Computed values

We ran rVV10 on the point defect Sn_Hf^0 in HfSnSe2Te2 [P-3m1] (vs. pure elements, 24 atoms/cell) and found that its formation enthalpy is 2.6 eV.